Computed values

[GGA-PBEsol] CaPb2Te3 (I4/mmm): electron effective mass = 0.14 m_0
[r²SCAN] PbCr2O5 (P2_1/m) (remark: not the ground state; doubtful): electron effective mass = 4.45 m_0
[GGA-PBEsol] Au2ZnO4 (I4_1/a): electron effective mass = 1.33 m_0
[DFT-LDA] NaHg2GaS4 (I-42m): electron effective mass = 0.11 m_0
[DFT-LDA] C14H8S2 (P2_1/c) (remark: doubtful): electron effective mass = 2.41 m_0
[HSE06+D3] CH2N4 (P1): electron effective mass = 1.79 m_0
[GGA-PBEsol] Mg2Cd3Se3Te2 (R3m): electron effective mass = 0.08 m_0
[WC] Si2CN4 (Aea2), -4.5% biaxial strain in the (010) plane: electron effective mass = 0.79 m_0